Calculated properties

formula	symmetry	case	method	remark	result
Pd4CaGe2	P4_2/mnm	(001) surface plane, 5.8 Å slab	r²SCAN-L	doubtful: it includes the strain energy of another functional's geometry	surface energy σ 1.20 J m⁻²
Mo3NbSe6Te2	P1	chlorine replacing selenium (Cl_Se) (site 1 of 6), 1 out of 12	HSE06+D3(BJ)	doubtful: the average over energy may be far from the value at the Fermi level itself, and can even change the other way	D(E) averaged from about 0.4 eV below to about 0.4 eV above EF 0.285 states/eV per atom
Fe3Sn7	Im-3m	neutral Sn-on-Fe antisite, 40-atom cell	DFT (r2SCAN)	-	average nearest-neighbor outward relaxation at the defect site 0.234 Å; maximum host-atom displacement 0.307 Å
LaPtInGa2	P4/nmm	-	DFT (r2SCAN)	-	formation energy -0.88 eV per atom
AlGa2In3As6	Pm	neutral interstitial gallium (Ga_i), 24-atom cell, μi = μi(pure element)	rMS-RPBEl	doubtful: it includes the strain energy of another functional's geometry	energy of formation 2.23 eV
ZnAg2Sr5	Fmmm	potassium replacing strontium (K_Sr) (9-fold site), 1 out of 20	SevenNet-0 (machine-learned potential)	-	substitution energy 0.55 eV
Sr3V2AsO7	Cm	middle pair	r²SCAN+D3(BJ)-ATM	doubtful: the reference from which the result counts may be unsound	pair interaction energy (negative = attractive) -0.545 eV
BeGeN2	-	(110) film, about 7 Å thick (on the ordered crystal's own axes), with Mg for the outermost Be	mTASK	-	calculated lowest direct bandgap 2.457 eV
Pb2Pt	I4/mcm	(100) surface plane, 7.0 Å slab	AM05	doubtful	D(E) averaged from about 0.2 eV below to about 0.2 eV above EF 0.443 states/eV per atom
Fe3Ge	Pm-3m	Re substituting for Fe, 1 in 24	DFT (PBEsol)	-	D(E) averaged from about 0.4 eV below to about 0.4 eV above EF 0.906 states/eV per atom; DOS spin polarization near EF -46.32 %; net spin magnetic moment per cell 50.36 μB; max. atomic spin moment ms 2.292 μB
Ca2Ni2Ga3	C2/m	-	MACE-MPA-0 (machine-learned potential)	-	wavenumber of the lowest-lying optical phonon at the Brillouin zone centre (negative if imaginary) 87.67 1/cm
Pt5S2Se6Te2	Cm	neutral platinum vacancy defect (Vac_Pt) (next to 4 Se and 2 Te), 30-atom cell, μi = μi(pure element)	DFT (LDA)	doubtful: it includes the strain energy of another functional's geometry	energy of formation 2.40 eV